{"formula": "ordered MgSe0.2Te0.8", "sg": "I-4m2, no. 119", "xc": "MACE-MPA-0 (machine-learned potential)", "G_VRH [GPa]": 13.05, "Young's modulus (Voigt–Reuss–Hill average) [GPa]": 35.18, "C11 [GPa]": 60.68, "C12 [GPa]": 22.34, "C13 [GPa]": 32.85, "C33 [GPa]": 50.55}
{"formula": "SnIrF6", "sg": "R-3, no. 148", "xc": "SevenNet-l3i5 (machine-learned potential)", "G_VRH [GPa]": 8.59, "Young's modulus (Voigt–Reuss–Hill average) [GPa]": 21.16, "C11 [GPa]": 20.97, "C12 [GPa]": 1.56, "C13 [GPa]": 14.55, "C33 [GPa]": 37.37}